Simulation summary

| compound | symmetry | case | theory | result |
|---|---|---|---|---|
| Mo3Ni | Pm-3n | - | DFT (r2SCAN) | highest phonon frequency at q = 0 for the cell used in the calculation 286.0 cm-1; ν$_{H}$ 0.311; longitudinal wave velocity of the polycrystalline aggregate 6.442 km s⁻¹; isotropic aggregate V$_{S}$ 3.370 km s⁻¹; Debye temperature derived from elastic moduli 462.2 K |
| chalcopyrite GaAs$_{0.5}$P$_{0.5}$ | - | - | PET-OMAD-S (machine-learned potential) | highest phonon frequency at q = 0 for the cell used in the calculation 358.8 cm-1 |
| ordered KCaI$_{2.5}$Br$_{0.5}$ | P1 | - | hybrid DFT (HSE06) | highest phonon frequency at q = 0 for the cell used in the calculation 192.3 cm-1; formation energy referenced to the R-3 phases of KCaBr$_{3}$ and KCaI$_{3}$ 3.361 meV per atom |
| Rb$_{2}$VF$_{4}$ | I4/mmm | (001) plane strained biaxially by -0.5% | hybrid DFT (HSE06) | highest phonon frequency at q = 0 for the cell used in the calculation 503.0 cm-1; largest atomic spin magnetic moment 2.438 μ_B; strain energy 0.309 meV per atom; ⟨σ$_{∥}$⟩ (tension positive) -0.568 GPa |
| RbKPo | I-4m2 | - | DFT-PBEsol | highest phonon frequency at q = 0 for the cell used in the calculation 109.0 cm-1; formation energy referenced to the Fm-3m phases of K$_{2}$Po and Rb$_{2}$Po 5.789 meV per atom |
| Fr$_{2}$MnI$_{5}$Cl | I4mm | - | DFT (r2SCAN) | highest phonon frequency at q = 0 for the cell used in the calculation 304.3 cm-1; largest atomic spin magnetic moment 3.529 μ_B; formation energy referenced to the Fm-3m phases of Fr$_{2}$MnCl$_{6}$ and Fr$_{2}$MnI$_{6}$ 7.323 meV per atom |
| Ga$_{2}$BiSbS$_{4}$ | P2 | - | PET-OMat-S (machine-learned potential) | highest phonon frequency at q = 0 for the cell used in the calculation 338.7 cm-1 |
| PtGa$_{2}$S$_{4}$ | C2/m | - | r2SCAN+rVV10 | highest phonon frequency at q = 0 for the cell used in the calculation 392.6 cm-1 |
| AgBSe2 | I-42d | - | DFT-PBEsol | highest phonon frequency at q = 0 for the cell used in the calculation 579.8 cm-1 |
| BeAl2TeSe3 | P1 | - | DFT (r2SCAN) | highest phonon frequency at q = 0 for the cell used in the calculation 479.4 cm-1; formation energy referenced to the I-4 phases of BeAl$_{2}$Te$_{4}$ and BeAl$_{2}$Se$_{4}$ 17.78 meV per atom |
| AuAg | C2/m | - | EAM (force field) | highest phonon frequency at q = 0 for the cell used in the calculation 156.7 cm-1 |
| NaO3At | R3c | - | PBEsol0 | highest phonon frequency at q = 0 for the cell used in the calculation 758.5 cm-1 |